{"formula": "Cu3Zn2Sb", "sg": "P-3m1, #164", "xc": "LDA", "density of states within about 0.2 eV of the Fermi level [states/eV per atom]": 0.305}
{"formula": "LaYHgZn", "sg": "F-43m, #216", "xc": "PBEsol+SOC", "density of states within about 0.2 eV of the Fermi level [states/eV per atom]": 1.310, "mean Fermi velocity [10⁵ m/s]": 2.185, "shear modulus (Hill average) [GPa]": 19.93, "Young's modulus (Hill average) [GPa]": 54.04, "elastic constant C11 [GPa]": 77.61, "elastic constant C12 [GPa]": 55.03}
{"formula": "HfPdCuIn", "sg": "F-43m, #216", "xc": "r2SCAN", "density of states within about 0.2 eV of the Fermi level [states/eV per atom]": 0.362, "mean Fermi velocity [10⁵ m/s]": 5.494}
{"formula": "PtPdNi2Si2", "sg": "P3m1, #156", "xc": "SCAN", "density of states within about 0.2 eV of the Fermi level [states/eV per atom]": 0.358}
{"formula": "Zn4Si", "sg": "I-42m, #121", "xc": "r2SCAN", "density of states within about 0.2 eV of the Fermi level [states/eV per atom]": 0.280, "Drude plasma energy (mean over directions) [eV]": 6.960, "Drude plasma energy (in the basal plane) [eV]": 7.046, "Drude plasma energy (along c) [eV]": 6.785, "resistivity times mean free path, ρλ (mean over directions) [10⁻¹⁶ Ω m²]": 11.13, "resistivity times mean free path, ρλ (in the basal plane) [10⁻¹⁶ Ω m²]": 11.02}
{"formula": "TaTiSi2As2", "sg": "P4mm, #99", "case": "using the TaVSi2As2 cell parameters", "xc": "HISS", "density of states within about 0.2 eV of the Fermi level [states/eV per atom]": 0.211}
{"formula": "BaPt3", "sg": "R-3m, #166", "case": "-4.5% [11-20] uniaxial strain", "xc": "HSE06", "density of states within about 0.2 eV of the Fermi level [states/eV per atom]": 0.347, "mean Fermi velocity [10⁵ m/s]": 7.439, "energy relative to the unstrained cell [meV/atom]": 43.98, "uniaxial stress, positive in tension [GPa]": -12.47}
{"formula": "ScAgNiSn", "sg": "F-43m", "xc": "PBEsol", "density of states within about 0.2 eV of the Fermi level [states/eV per atom]": 0.424, "mean Fermi velocity [10⁵ m/s]": 4.437, "shear modulus (Hill average) [GPa]": 28.26, "Young's modulus (Hill average) [GPa]": 78.61, "elastic constant C11 [GPa]": 131.6, "elastic constant C12 [GPa]": 114.4}
{"formula": "In2AlNAs2", "sg": "Cm, #8", "xc": "HSE06", "density of states within about 0.2 eV of the Fermi level [states/eV per atom]": 0.011}
{"formula": "ZrCoZn", "sg": "Imma, #74", "xc": "MGGAC", "density of states within about 0.2 eV of the Fermi level [states/eV per atom]": 1.018}
{"formula": "MgAlB4", "sg": "P6/mmm, #191", "xc": "PBEsol", "density of states within about 0.2 eV of the Fermi level [states/eV per atom]": 0.115}
{"formula": "YCu5Sb", "sg": "P4/mmm, #123", "xc": "sX-LDA", "density of states within about 0.2 eV of the Fermi level [states/eV per atom]": 0.461}